We ran harmonic transition-state theory on rev-vdW-DF2 on the reaction Ir(MeCp)(cod)* → Ir(cod)* + (MeCp)* on Ir(111) precovered with 3.7 NH per nm² (1.61 nm² cell, cod: 1,5-cyclooctadiene) (remark: this method missed its lab check on clean surfaces' barriers; the layer has a lower arrangement that the search missed; the barrier may be too high, as the path starts above the reactants' lowest state; the search may have missed a lower arrangement of the layer; the saddle is mainly another motion than the bond's breaking; may be too fast, as any rise to the separated fragments isn't counted) and found that its log10(k_1/s⁻¹), forward step, T = 200 °C is -2.4, its log10(k_1/s⁻¹), forward step, T = 300 °C is 0.3, its log10(k_1/s⁻¹), forward step, T = 400 °C is 2.2 and its log10 of the reactive sticking coefficient at 300 °C, neglecting site blocking by the layer is -8.7.